Crystal, System, Method, Remark, Adsorbate-induced VL shift vs. the surface before adsorption [eV]
OH-terminated α-cristobalite SiO2(101) bearing 4.9 single Si–OH groups per square nanometer, "adsorbed product of the step O-Hf(NEtMe)3* + Me2NNH2 → O-Hf(NEtMe)2(NHNMe2)* + HNEtMe (earlier: Hf(NEtMe)4 binds at O-H and loses NEtMe as HNEtMe), adsorbed at a surface density of 0.61 × 10¹⁴ per cm²", r2SCAN on r2SCAN+rVV10 geometries, the product may have lower forms, -0.54
amorphous HfO2 surface with OH at an areal density of 6.7 nm⁻², "reacted tBuCOOH (split into C5H9O2 (on Hf) and H (on O)), adsorbed at a surface density of 0.84 × 10¹⁴ per cm²", r2SCAN on r2SCAN+rVV10 geometries, "one small patch, and a learned potential made the glass; other products may be lower", -0.49
amorphous Al2O3 with 7.2 OH per nm², "reacted InMe3 (split into C2H6In (on O) and CH3 (on Al)), coverage 0.90 per nm²", r2SCAN on r2SCAN+rVV10 geometries, "one small patch, and a learned potential made the glass; the surface is metastable, as it has a lower form; other products may be lower", -0.06
silicon (100) surface in the 2×1 reconstruction with one hydrogen atom bonded to each dimer atom, "adsorbed product of the step Si-H* + Ru(EtCp)(dmpd) → Si-Ru(EtCp)* + Hdmpd (dmpd = 2,4-dimethylpentadienyl), adsorbed at a surface density of 0.85 × 10¹⁴ per cm²", r2SCAN on r2SCAN+rVV10 geometries, the product may have lower forms, -0.85